Computed values

Calculations on a surface Rh atom (bonded to 9 Rh, and to Cu of the adsorbate; level with the adsorbate-free surface's top heavy atom; one of 3 alike) beside the adsorbed product of the step Cu(acac)2 → Cu(acac)* + acac* on bare Rh(111) surface (coverage = 1.01/nm2) with r²SCAN+rVV10 (remark: the product may have lower forms) yield a minimum bond distance r_min(Rh–Rh) of 2.63 Å, a maximum Rh–Rh bond length of 2.70 Å and an interatomic distance of the Rh-Cu bond (substrate to adsorbate) of 2.52 Å.